Task: estimate the r²SCAN+rVV10 result for a surface N atom (bonded to 3 Ti, and to B of the adsorbate; 0.1 Å above the adsorbate-free surface's top heavy atom) beside the adsorbed product of the step N-H* + BCl3 → N-BCl2* + HCl on NH-terminated TiN(111) (1 ML of NH on the sites of the next N layer) (at a coverage of 1.08/nm²) (remark: an idealized termination; the product may have lower forms).
Answer: shortest N–Ti bond length 2.11 Å, d_max(N–Ti) 2.12 Å and d(N–B_ads) 1.37 Å